Calculated properties

Calculations on the (101) face of cerium oxytelluride (I4/mmm, No. 139) (terminated by half a plane of Te, with O beneath) with r2SCAN yield a Ce magnetic moment (topmost sites, within atomic spheres) of 0.93 μB.

With r2SCAN+U, we obtain for the (0001) face of dolomite-type CaCoC₂O₆ (terminated by half a plane of Co, with CO₃ beneath) a Co magnetic moment (topmost sites, within atomic spheres) of 2.49 μB.

Calculations on the (111) face of double perovskite yttrium nickel manganite (terminated by 3 O, with O beneath) with r2SCAN+U yield a Mn magnetic moment (topmost sites, within atomic spheres) of 2.56 μB and a Ni magnetic moment (topmost sites, within atomic spheres) of 1.61 μB.

Calculations on the (101) surface of V5Ge3 (I4/mcm) (ending in V over Ge) with r2SCAN yield a V magnetic moment (topmost sites, within atomic spheres) of 1.75 μB.

Calculations on the (10-10) face of Fe₃GaGe₂ (iron gallium germanide) (P6/mmm, No. 191) (terminated by half a plane of FeGa, with Ge beneath) with r2SCAN yield a Fe magnetic moment (topmost sites, within atomic spheres) of 2.62 μB.

Calculations on the (01-11) face of Fe₂Al intermetallic (P-3m1, No. 164) (Fe-terminated, with Al beneath) with r2SCAN yield a Fe magnetic moment (topmost sites, within atomic spheres) of 2.72 μB.

With r2SCAN, we obtain for the (001) face of MnCo₆Al₅ intermetallic (Cmmm, No. 65) (terminated by half a plane of Al, with 3 Co beneath) a Mn magnetic moment (topmost sites, within atomic spheres) of 3.26 μB.

With r2SCAN+U, we obtain for the (001) face of CsBa₂Cr₂F₁₁ (cesium barium chromium fluoride) (I4/mmm, No. 139) (terminated by half a plane of CsF, with Cr beneath) a Cr magnetic moment (topmost sites, within atomic spheres) of 2.33 μB.

Calculations on the (110) face of Ga₂VMoO₆ (gallium vanadium molybdenum oxide) (C2/c, No. 15) (O-terminated, with V beneath) with r2SCAN+U yield a V magnetic moment (topmost sites, within atomic spheres) of 1.40 μB and a Mo magnetic moment (topmost sites, within atomic spheres) of 1.59 μB.

With r2SCAN+U, we obtain for the (001) face of Mg₂Co₃O₈ (magnesium cobalt oxide) (P-1, No. 2) (Mg-terminated, with 4 O beneath) a Co magnetic moment (topmost sites, within atomic spheres) of 0.89 μB.

With r2SCAN+U, we obtain for the (110) face of FeAlF₅ (iron aluminum fluoride) (Immm, No. 71) (terminated by half a plane of F, with F and FeAlF₂ beneath) a Fe magnetic moment (topmost sites, within atomic spheres) of 3.45 μB.

Calculations on the (10-12) face of RhMgTeO₆ (P-31c, No. 163) (terminated by 2 O, with 2 O and RhTe beneath) with r2SCAN yield a Rh magnetic moment (topmost sites, within atomic spheres) of 0.63 μB.

Calculations on the (11-20) face of La₃AlVS₇ (lanthanum aluminum vanadium sulfide) (P6₃, No. 173) (La-terminated, with LaS₂ beneath) with r2SCAN yield a V magnetic moment (topmost sites, within atomic spheres) of 2.20 μB.

Calculations on the (010) face of CePtAl₂ intermetallic (Cmcm, No. 63) (Ce-terminated, with 2 Al beneath) with r2SCAN yield a Ce magnetic moment (topmost sites, within atomic spheres) of 1.16 μB.

With r2SCAN, we obtain for the (010) surface of Ag2FeF6 (C2/m) (ending in Ag over 2 F) a Fe magnetic moment (topmost sites, within atomic spheres) of 3.74 μB.

Calculations on the (100) face of dicobalt silicide (Pnma, No. 62) (Co-terminated, with Co and Si beneath) with r2SCAN yield a Co magnetic moment (topmost sites, within atomic spheres) of 1.67 μB.